Ni<sub>5</sub>Ga<sub>2</sub>P in Cmmm; r2SCAN; cell volume per atom: 11.9 Å³/atom
Sr4AgO6 in P-1; r2SCAN; cell volume per atom: 15.4 Å³/atom